Task: estimate the r2SCAN result for the (010) face of orthorhombic AlGa2As3 (Cmc2_1) (10.4 Å thick film).
Answer: conduction band minimum below the vacuum level 3.76 eV

Q: What does PBEsol give for the (100) surface of GaAlO3 (Pmn21) (6.1 Å film) (remark: doubtful: the cells may differ in a second way, such as a distortion that only some of them made, so their differences needn't come from the stated change)?
A: The conduction band minimum below the vacuum level is 4.15 eV.

Q: What does rev-vdW-DF2 give for a sheet of GeTe (Ibam) (2 layers)?
A: The conduction band minimum below the vacuum level is 4.79 eV.
Experiment gives GeTe (R3m) an electron affinity of 4.2 eV (2e+20 carriers per cm³, from Al-Al2O3-GeTe junction, tunnelling).

Q: What does HSE06@PBE give for an isolated sheet of rhombohedral SnP2S6 (R3) (1-layer)?
A: The conduction band minimum below the vacuum level is 4.61 eV.

Q: What does HSEsol give for the (110) face of monoclinic Ga4GeS8 (C2/m) (7.0 Å thick film) (remark: doubtful: the cells may differ in a second way, such as a distortion that only some of them made, so their differences needn't come from the stated change)?
A: The conduction band minimum below the vacuum level is 4.24 eV.

Q: What does PBEsol give for the (11-20) face of trigonal YLaO3 (P3m1) (7.6 Å thick film)?
A: The conduction band minimum below the vacuum level is 1.29 eV.

Task: estimate the HSE06 result for the (10-10) surface of PbS (P63mc) (14.2 Å film).
Answer: conduction band minimum below the vacuum level 4.02 eV
In experiments on PbS (Fm-3m), the electron affinity is 4.6 eV (300 K).

Q: What does PBEsol give for the (010) face of monoclinic In6As5Sb (Cm) (13.1 Å thick film)?
A: The conduction band minimum below the vacuum level is 4.25 eV.

Task: estimate the PBEsol result for the (001) face of monoclinic ordered Na0.5Li0.5VO3 (C2/c) (5.4 Å thick film).
Answer: conduction band minimum below the vacuum level 3.95 eV

Q: What does r²SCAN+D3(BJ)-ATM give for the (10-10) face of trigonal ordered CuIn0.5Al0.5O2 (P-3m1) (10.6 Å thick film)?
A: The conduction band minimum below the vacuum level is 4.19 eV.

Task: estimate the LDA result for a sheet of Ta2ZnS4 (P-3m1) (1 layer).
Answer: conduction band minimum below the vacuum level 5.51 eV

Q: What does PBE give for the (11-20) face of rhombohedral Al2ScYN4 (R-3m) (6.2 Å thick film)?
A: The conduction band minimum below the vacuum level is 2.11 eV.